{"compound": "CuAu-ordered In0.5Al0.5As", "space_group": "P-4m2", "method": "r²SCAN and r²SCAN+rVV10", "remark": "signs depend on the cell's orientation", "ions' part of the Pockels coefficient (r51) [pm/V]": -0.42, "ions' part of the Pockels coefficient (r13) [pm/V]": -0.82}
{"compound": "ZnIn2Se3S", "space_group": "P1", "method": "r²SCAN and r²SCAN+rVV10", "remark": "signs depend on the cell's orientation", "ions' part of the Pockels coefficient (r63) [pm/V]": -0.91, "ions' part of the Pockels coefficient (r52) [pm/V]": -0.39, "ions' part of the Pockels coefficient (r41) [pm/V]": -0.36, "ions' part of the Pockels coefficient (r53) [pm/V]": 0.23, "ions' part of the Pockels coefficient (r31) [pm/V]": 0.06, "ions' part of the Pockels coefficient (r13) [pm/V]": 0.21}
{"compound": "CuBSe2", "space_group": "Pna21", "method": "r²SCAN", "remark": "signs depend on the cell's orientation", "ions' part of the Pockels coefficient (r13) [pm/V]": -0.21, "ions' part of the Pockels coefficient (r33) [pm/V]": -0.38, "ions' part of the Pockels coefficient (r51) [pm/V]": -0.03, "ions' part of the Pockels coefficient (r42) [pm/V]": -0.23, "ions' part of the Pockels coefficient (r23) [pm/V]": -0.09}
{"compound": "RbNbB2O6", "space_group": "Pmn21", "method": "r²SCAN", "remark": "signs depend on the cell's orientation", "ions' part of the Pockels coefficient (r33) [pm/V]": -1.89, "ions' part of the Pockels coefficient (r13) [pm/V]": 1.38, "ions' part of the Pockels coefficient (r23) [pm/V]": 0.70, "ions' part of the Pockels coefficient (r51) [pm/V]": -1.08, "ions' part of the Pockels coefficient (r42) [pm/V]": -0.31}
{"compound": "sulvanite-type copper vanadium telluride", "space_group": "P-43m", "method": "r²SCAN and r²SCAN+rVV10", "remark": "signs depend on the cell's orientation", "ions' part of the Pockels coefficient (r41) [pm/V]": -0.57}
{"compound": "AlSbO4", "space_group": "I41md", "method": "r²SCAN", "remark": "signs depend on the cell's orientation", "ions' part of the Pockels coefficient (r13) [pm/V]": 0.30, "ions' part of the Pockels coefficient (r51) [pm/V]": -0.17, "ions' part of the Pockels coefficient (r33) [pm/V]": 0.29}
{"compound": "half-Heusler HfNiSn", "space_group": "F-43m", "method": "r²SCAN", "remark": "signs depend on the cell's orientation", "ions' part of the Pockels coefficient (r41) [pm/V]": -0.57}
{"compound": "AgAuF6", "space_group": "P312", "method": "r²SCAN", "remark": "signs depend on the cell's orientation", "ions' part of the Pockels coefficient (r22) [pm/V]": 6.02, "ions' part of the Pockels coefficient (r41) [pm/V]": 0.71}